Calculated properties

Crystal  Case  Functional  Remark  Result
gaseous AuBr  name: gold monobromide  ωB97M-V//ωB97X-D3(BJ)  -  AEA 2.02 eV
gaseous MgCp2(OH2)  name: aquabis(cyclopentadienyl)magnesium  B2GP-PLYP-D3(BJ)//ωB97X-D3(BJ)  not checked against measurements; more diffuse functions might bind the anion more  adiabatic electron affinity EA_ad (anion undergoes rearrangement) 0.14 eV; vertical detachment energy of the isomerized anion 0.14 eV